Calculated properties

We ran DFT (r2SCAN) on the (001) surface of orthorhombic Ba3Pt4In4 in Immm (top layer a half layer of BaPt2, then Ba) and found that its outer atoms move out from slab middle (Ba) is -0.17 Å and its outer atoms move out from slab middle (Pt) is -0.28 Å.
When the (110) surface of tetragonal HgBeS2 in I-42d (top layer S, then HgBe) is calculated with DFT (r2SCAN), the outer atoms move out from slab middle (S) is 0.10 Å.
We ran r²SCAN+U on the (001) surface of FeAlO(PO4) in P21/c (ending in O over half a plane of O and FeO2) and found that its outer atoms move out from slab middle (O) is -1.12 Å.
We ran r²SCAN+rVV10 on the (111) surface of triclinic H5As3O10 in P-1 (top layer H, then a half layer of O, a half layer of O and O) and found that its outer atoms move out from slab middle (H) is -0.63 Å.
We ran DFT (r2SCAN) on the (101) surface of tetragonal Pd5ZnP in P4/mmm (top layer a half layer of Pd, then Pd and Pd) and found that its outer atoms move out from slab middle (Pd) is -0.21 Å.
When the (101) surface of monoclinic La2N2Se in C2/c (top layer La, then N2Se) is calculated with DFT (r2SCAN), the outer atoms move out from slab middle (La) is -0.17 Å.
When the (001) surface of orthorhombic NbPd2 in Immm (top layer Pd, then Nb) is calculated with DFT (r2SCAN), the outer atoms move out from slab middle (Pd) is -0.05 Å.
We ran DFT (r2SCAN) on the (101) surface of Y11In6Ge4 in I4/mmm (ending in 2 In over Y) and found that its outer atoms move out from slab middle (In) is -0.31 Å.
When the (001) surface of orthorhombic CsCu5Se3 in Pmma (top layer Cs, then 2 Se) is calculated with DFT (r2SCAN), the outer atoms move out from slab middle (Cs) is -0.45 Å.
When the (100) surface of cubic V3Al2C in P4132 (top layer a half layer of VC, then Al) is calculated with DFT (r2SCAN), the outer atoms move out from slab middle (V) is -0.28 Å and the outer atoms move out from slab middle (C) is -0.74 Å.
When the (01-18) surface of spherocobaltite (CoCO3) (top layer O, then CoCO) is calculated with r²SCAN+U, the outer atoms move out from slab middle (O) is -0.09 Å.
We ran DFT (r2SCAN) on the (011) surface of orthorhombic Sr3MgGe2 in Ibam (top layer Ge, then Sr) and found that its outer atoms move out from slab middle (Ge) is -0.35 Å.
We ran DFT (r2SCAN) on the (211) surface of TiW7 in Im-3m (ending in half a plane of W over TiW3) and found that its outer atoms move out from slab middle (W) is -0.24 Å.
When the (010) surface of beta-MgMoO4 (top layer 2 O (out of 6 O), then Mg, a half layer of Mo, 4 O (out of 6 O) and Mg2Mo2O4) is calculated with DFT (r2SCAN), the outer atoms move out from slab middle (O) is 0.05 Å.
When the (102) surface of tetragonal TlSn2Br5 in I4/mcm (top layer Sn, then Br) is calculated with r²SCAN+rVV10, the outer atoms move out from slab middle (Sn) is -0.53 Å.
We ran r²SCAN+rVV10 on the (110) surface of C2H6KN4O4P in Fdd2 (ending in H over O, N, C (out of CH2), 2 H (out of CH2), H, ON, OH2, 2 N and O) and found that its outer atoms move out from slab middle (H) is 0.18 Å.
When the (100) surface of Sr2MnGe2O7 melilite (top layer O, then Sr) is calculated with r²SCAN+U, the outer atoms move out from slab middle (O) is -0.37 Å.
We ran r²SCAN+rVV10 on the (100) surface of orthorhombic Sr2BiGeS5 in Cmc21 (top layer Sr2BiGeS5, then Sr2BiGeS5) and found that its outer atoms move out from slab middle (Ge) is 0.04 Å, its outer atoms move out from slab middle (Sr) is -0.29 Å and its outer atoms move out from slab middle (Bi) is -0.21 Å.
When the (0001) surface of rhombohedral CuTi2S4 (top layer a half layer of Ti, then Cu and 4 S) is calculated with DFT (r2SCAN), the outer atoms move out from slab middle (Ti) is -0.53 Å.
We ran r²SCAN+rVV10 on the (100) surface of orthorhombic Ca2Sn2S5 in Cmc21 (top layer Ca2Sn2S5, then Ca2Sn2S5) and found that its outer atoms move out from slab middle (Ca) is -0.40 Å.
When the (100) surface of C8HN4O2Rb in P21/c (ending in half a plane of OH over half a plane of RbCN2, half a plane of CN, half a plane of C, half a plane of CO, half a plane of CN, half a plane of C, half a plane of C, half a plane of CN, half a plane of CO, half a plane of C, half a plane of CN, half a plane of RbCN2, half a plane of OH and OH) is calculated with r²SCAN+rVV10, the outer atoms move out from slab middle (H) is -0.03 Å and the outer atoms move out from slab middle (O) is 0.10 Å.
When the (112) surface of orthorhombic Mn2Ni3Pt3 in Pmmm (top layer Mn2Ni3Pt3, then Mn2Ni3Pt3) is calculated with DFT (r2SCAN), the outer atoms move out from slab middle (Pt) is -0.01 Å, the outer atoms move out from slab middle (Mn) is 0.07 Å and the outer atoms move out from slab middle (Ni) is -0.09 Å.
We ran r²SCAN+rVV10 on the (01-15) surface of Ge2Se3 in R-3m (ending in half a plane of Ge2Se over Se) and found that its outer atoms move out from slab middle (Se) is 0.51 Å.
We ran DFT (r2SCAN) on the (100) surface of half-Heusler NbFeSb (top layer a half layer of Fe, then NbSb) and found that its outer atoms move out from slab middle (Fe) is -0.36 Å.
We ran DFT (r2SCAN) on the (011) surface of orthorhombic Hf3B4 in Immm (top layer a half layer of Hf, then Hf and B) and found that its outer atoms move out from slab middle (Hf) is -0.17 Å.
We ran r²SCAN+rVV10 on the (110) surface of Y4Sb3 in I-43d (ending in half a plane of Y over Sb) and found that its outer atoms move out from slab middle (Y) is -0.33 Å.
When the (10-10) surface of trigonal Ir3Si2 in P-3m1 (top layer a half layer of Ir, then IrSi) is calculated with DFT (r2SCAN), the outer atoms move out from slab middle (Ir) is -0.28 Å.
When the (10-14) surface of rhodochrosite (MnCO3) in R-3c (ending in O over MnCO) is calculated with r²SCAN+U, the outer atoms move out from slab middle (O) is -0.07 Å.
When the (010) surface of Ca2RhCuIn in Imm2 (ending in Ca over RhCuIn) is calculated with DFT (r2SCAN), the outer atoms move out from slab middle (Ca) is -0.15 Å.
We ran DFT (r2SCAN) on the (001) surface of tetragonal YC2 in I4/mmm (top layer C, then Y) and found that its outer atoms move out from slab middle (C) is -0.01 Å.
We ran DFT (r2SCAN) on the (100) surface of monoclinic SnGe4O9 in C2 (top layer O, then Ge (out of GeO), O (out of GeO) and O) and found that its outer atoms move out from slab middle (O) is -0.80 Å.
We ran r²SCAN+rVV10 on the (110) surface of monoclinic Al(OH)2I·2H2O in C2/c (top layer H, then I) and found that its outer atoms move out from slab middle (H) is -0.60 Å.